Simulation summary

[r2SCAN+rVV10] free-standing (011) slab of monoclinic (P21/c) Hf0.5Zr0.5O2 with 8 cation layers, Hf and Zr in alternate planes, with 4 H2O taken up on each face per 38 Å² cell (remark: not checked against measurements; some molecules are loosely bound and turn easily; sensitive to the arrangement of H): mean bond length of OH bound to 3 cations (at the face with the higher vacuum level) = 2.26 Å, mean Bader charge of OH bound to 3 cations (at the face with the higher vacuum level) = -0.69 e, mean Bader charge of H2O bound to no cations (at the face with the higher vacuum level) = -0.03 e, mean bond length of H2O bound to 1 cation (at the face with the higher vacuum level) = 2.32 Å, mean Bader charge of H2O bound to 1 cation (at the face with the higher vacuum level) = -0.01 e